DFT results

MACE-MPA-0 (machine-learned potential) run on Pb₈S₃Se₅, 2D form (remark: doubtful: the cell and its end members may not have kept one structure) finished: mixing energy relative to isostructural PbSe and PbS sheets = 2.789 meV per atom